First-principles data

At the r2SCAN level, dissolved Os in W2C (P-31m) (rich limits set by the pure elements or spontaneous vacancies, ignoring other compounds) (remark: this method missed its lab check) shows a Q (V_W mechanism, equilibrium, W-rich, from the most stable site) of 3.90 eV and a C-rich equilibrium activation enthalpy of diffusion via V_W, with its most stable site as the zero of energy of 3.86 eV.
According to optB86b-vdW on r2SCAN geometries, Zr in solid solution in hexagonal CW (P-6m2) (rich limits set by the pure elements or spontaneous vacancies, ignoring other compounds) (remark: the same calculation in r2SCAN missed its lab check; may not be converged with the cell's size; this route is in doubt) has a Q (V_W mechanism, equilibrium, W-rich, from the most stable site) of 9.82 eV and a C-rich equilibrium activation enthalpy of diffusion via V_W, with its most stable site as the zero of energy of 9.33 eV.